[r²SCAN+rVV10] WSrO₄ in P4/nbm: heat of formation = -2.9 eV per atom [experiment: WSrO4 (I41/a): formation enthalpy = -398.3 kcal/mol (298 K)]
[r²SCAN+rVV10] Na₄TeO₅ in P1̄: heat of formation = -1.8 eV per atom
[r²SCAN] ZnNi₈Si₂ in Immm: heat of formation = -0.3 eV per atom
[r²SCAN] Y4As3Se in I4/mmm: heat of formation = -1.9 eV per atom
[r²SCAN+rVV10] SnCs₂Se₃ in C2/m: heat of formation = -1.1 eV per atom
[r²SCAN] La2Al3Si in P6/mmm: heat of formation = -0.6 eV per atom
[r²SCAN+rVV10] SrNi2Sb2 in I4/mmm, no spin: heat of formation = -0.6 eV per atom
[r²SCAN+rVV10] Ta₂CrS₆ in C2/m: heat of formation = -1.1 eV per atom